DFT results

According to LAK on r²SCAN+rVV10 geometries, HfS2 (P-3m1) with P on 2.08% of the S sites (6.2×10²⁰ cm⁻³) (neutral dopants periodically arranged in the layered bulk, cell fixed to the undoped r2SCAN+rVV10 one, spin-orbit interaction omitted) (remark: not checked against measurements) has a ΔE$_{C}$ on doping (host-core aligned) of 0.021 eV, a band-unfolding weight of the CBM state of 99 %, an atom-projected weight of P at the conduction band edge E$_{C}$ of 0.3 % and a minority-minus-majority spin splitting of the conduction band minimum (CBM) of 0.012 eV.